First-principles data

At the hybrid DFT (HSE06) level, a molybdenum interstitial defect in orthorhombic Si2CN4 (Aea2, No. 41) shows a closest molybdenum–nitrogen distance, charge state +3 of 2.12 Å, a closest molybdenum–nitrogen distance, charge state +2 of 2.03 Å, a closest molybdenum–nitrogen distance, charge state +1 of 1.99 Å, a closest molybdenum–nitrogen distance, charge state 0 of 2.01 Å, a closest molybdenum–carbon distance, charge state -1 of 2.10 Å and a closest molybdenum–carbon distance, charge state -2 of 2.04 Å.